Simulation summary

According to PBEsol on HSE06 geometries, Au at a substitutional site (AuC) in diamond (C) (charge -2, spin 1/2, about Cs symmetry, nucleus: C with 4 C at 1.49 to 1.57 Å, 1.49 Å from the atom with the most spin, mean of 2 alike) has an isotropic ¹³C hyperfine coupling a of -11.8 MHz, an axial ¹³C hyperfine coupling b (A∥ = a + 2b) of -0.64 MHz and a net spin on the atom (in its Voronoi cell) of 0.004 electrons.
At the r2SCAN ΔSCF on r2SCAN+rVV10 geometries level, an F atom (bonded to Ga of the surface) of reacted XeF2 (split into Xe (with no bond to the surface), F (on Ga) and F (on As)) on bare GaAs(110) (coverage 0.74 per nm²) (remark: its lab check passed, but had no case like this; other products may be lower) shows a core-level F 1s binding energy (from the vacuum level of the adsorbate-free surface, calibrated to one measured line) of 688.18 eV.
According to ωB97M-V/SMD//B3LYP-D4, the aqueous cleavage of the Ge-Ge bond of GeH2(GeH3)-GeH3 (a cluster model of germanium) by water (2 further explicit waters, in pure water, direct path with no adduct) (remark: this method missed its lab check) has a Gibbs energy of the reactant complex relative to the separated reactants (25 °C) of 22.3 kJ/mol, a Gibbs energy of the first transition state relative to the separated reactants (Ge-O forms, Ge-Ge breaks and H transfer, 25 °C) of 175.5 kJ/mol, a Gibbs energy of the intermediate relative to the separated reactants (with the bond broken and a new group on the center, 25 °C) of 170.8 kJ/mol and a Gibbs energy of the product complex relative to the separated reactants (25 °C) of 40.4 kJ/mol.
According to DFT-HSE06, an As vacancy near the interface of HfO2 on GaAs(110) (0.9 Å into the GaAs from interface 1, the upper (110) face of GaAs against HfO2, at a site bonded to 3 Ga + 1 Hf) (remark: one site in one model; includes a wider rearrangement of the stack; not converged with the cell's size; this method missed its lab check) has an effective correlation energy U (charge +2) of -1.23 eV, an effective correlation energy U (charge +1) of 1.77 eV and an effective correlation energy U (charge 0) of -0.31 eV.
At the DFT-PBEsol level, the In interstitial (Inᵢ) in zinc-blende AlAs (at the lowest point of the migration energy curve) (remark: a rival form or path lies close; not checked against measurements) shows a relaxation volume (charge +3, Fermi level at the valence band top) of 25.7 Å³ and a relaxation volume (charge +3, Fermi level at the conduction band bottom) of 14.5 Å³.
According to DFT-r2SCAN, Sc on Si's site at the Si core of the basal 90° Shockley partial in SiC (space group P63mc) (4H polytype, Burgers vector 1/3⟨1-100⟩, line along ⟨11-20⟩, glide plane (0001), core structure: glide set, with the single-period reconstruction, one defect per 12.3 Å of line) has a distance from Sc to its nearest atom (at the core, charge 0) of 2.09 Å, a Löwdin charge of Sc (at the core, charge 0) of 0.95 e, a Hirshfeld moment of Sc (at the core, charge 0) of 0.07 μB, a distance of its best site from the core's centre (charge 0) of 0.9 Å and an excess Voronoi volume of its best site in the clean core (charge 0) of 10.5 %.
According to DFT-r2SCAN, an O atom (bonded to 2 Ga and 1 Zn; 3.02 Å from the defect) at interstitial H (charge -1; as a hydroxyl; nearest metals Zn at 2.5 Å, Ga at 2.5 Å, Zn at 2.6 Å, Ga at 2.7 Å and Zn at 2.8 Å) in amorphous In-Ga-Zn-O (In:Ga:Zn = 1:1:2) (remark: not checked against measurements; a learned potential made the glass; metals trap two of the electrons, and in HSE06 such forms are almost never as stable as charge +1; includes a lasting rearrangement of the glass; without the cell's charged background, about 0.2 eV higher per unit of positive charge; with the core hole its sign may differ) has an initial-state O 1s binding-energy shift (relative to its element's mean in the defect-free film) of 0.15 eV and an initial-state O 1s binding-energy shift (relative to the same atom without the defect) of 0.02 eV.
At the binary-encounter-Bethe (BEB) theory on G0W0 levels//ωB97X-D3(BJ) level, gaseous Cr(OH) (name: hydroxochromium) (remark: not checked against measurements) shows a total electron-impact ionization cross section at 8 eV of 0.0428 Å², a total electron-impact ionization cross section at 10 eV of 0.394 Å², a total electron-impact ionization cross section at 12 eV of 0.983 Å², a total electron-impact ionization cross section at 15 eV of 1.95 Å², a total electron-impact ionization cross section at 20 eV of 3.36 Å² and a total electron-impact ionization cross section at 30 eV of 5.08 Å².
According to DFT-r2SCAN, an O atom (bonded to 3 Ga; 2.28 Å from the defect) at an O vacancy (charge +2; the missing O was bonded to 2 Ga and 2 Zn; nearest metals Ga at 2.1 Å, Zn at 2.2 Å, Ga at 2.4 Å, Ga at 3.5 Å and Zn at 3.5 Å) in amorphous Ga-Zn oxide (Ga:Zn = 2:1) (remark: not checked against measurements; a learned potential made the glass; includes a lasting rearrangement of the glass; without the cell's charged background, about 0.2 eV higher per unit of positive charge; with the core hole its sign may differ) has an initial-state O 1s binding-energy shift (relative to its element's mean in the defect-free film) of 0.21 eV and an initial-state O 1s binding-energy shift (relative to the same atom without the defect) of 0.83 eV.
At the r2SCAN+rVV10 level, a vacancy of O at the 180° domain wall on (010) in polar orthorhombic (Pca21) HfO2 (with the tetragonal pattern kept and the polar layers in register, at -1% biaxial strain across the polar axis, charge 0, defect at (0.25, 0.25, 0.25) of the non-polar parent's cell, 4-fold O site, one defect per 53 Å² of wall) (remark: not checked against measurements) shows a binding energy to the wall (positive if they attract) of -0.002 eV and a size of its energy difference between the two domains of 0.000 eV.
According to DFT-r2SCAN, interstitial C in Zn2SnO4 (space group P4122) (remark: a lower state may be missing; the spin is unsure) has a unpaired electrons (charge +4) of 0.0, a unpaired electrons (charge +2) of 0.0, a unpaired electrons (charge +1) of 1, a unpaired electrons (charge 0) of 0.0 and a local moment on the C atom (charge +1, in its PAW sphere) of 0.22 μB.
According to HSE06 on r2SCAN geometries, a Zn atom (bonded to 4 O; 2.09 Å from the defect) at an O vacancy (charge 0; the missing O was bonded to 1 In, 1 Ga and 1 Zn; nearest metals Zn at 2.1 Å, In at 2.3 Å, Ga at 2.5 Å, Ga at 2.6 Å and Zn at 3.2 Å) in amorphous In-Ga-Zn-O (In:Ga:Zn = 3:2:1) (remark: such values missed their lab check; a learned potential made the glass) has a quadrupole coupling C_Q of ⁶⁷Zn of 31.6 MHz.